Calculated properties

calcium gold lithium germanide (CaAuLiGe<sub>2</sub>) (No. 119) / PET-OMat-S (machine-learned potential) / bulk modulus: 61 GPa